Calculated properties

Compound  Space group  Case  Method  Remark  Specific surface energy [J/m2]
NbMoRuC  P-6m2  (11-20) surface, 7.5 Å film  r2SCAN  -  2.67
tetragonal EuFe2Si2(101) slab  I4/mmm  slab thickness = 10.9 Å  PBEsol  -  2.18
hexagonal AgF(10-10) slab  P63/mmc  slab thickness = 5.3 Å  HSE06  doubtful: it includes the strain energy of another functional's geometry  0.30
tetragonal Hf3Zn2(101) slab  P4/mmm  slab thickness = 12.7 Å  WC  doubtful: it includes the strain energy of another functional's geometry  2.31